With PET-OMat-S (machine-learned potential), we obtain for In substituting for Nb in NbO (Pm-3m) (1 in 12) an energy of substitution of 2.4 eV.